- CsCdInP2 (C2/m): rev-vdW-DF2 harmonic average of the effective mass of holes over crystal directions 0.753 m_e
- Tl₂MnGeCl₆ (R3̄, #148): DFT-r2SCAN (remark: not the ground state) harmonic average of the effective mass of holes over crystal directions 0.477 m_e, maximum atom-resolved spin moment 4.457 μB
- In₂TeSe (Cm, #8): r2SCAN+D3(BJ) (remark: doubtful: it relaxed to a cell whose proportions differ from the given one's by over 8%) harmonic average of the effective mass of holes over crystal directions 0.274 m_e
- TiSiO4 (P63mc): PBEsol+U (remark: doubtful) harmonic average of the effective mass of holes over crystal directions 1.806 m_e
- SrPb₃Ge₂Se₈ (C2, #5): DFT-PBEsol harmonic average of the effective mass of holes over crystal directions 1.142 m_e, excess enthalpy over a mechanical mixture of Ama2 Sr₂GeSe₄ and Ama2 Pb₂GeSe₄ -4.911 meV per atom
- PoHgSe₂ (C2/m, #12), 2D form, thickness of 3 layers: MGGAC harmonic average of the effective mass of holes over crystal directions 0.663 m_e
- In₂SiS₃ (P1̄, #2), 2D form, thickness of 3 layers: DFT (LDA) harmonic average of the effective mass of holes over crystal directions 2.296 m_e
- Li₂SnS₂Se (Cmc2₁, #36): PBEsol+D3 harmonic average of the effective mass of holes over crystal directions 0.630 m_e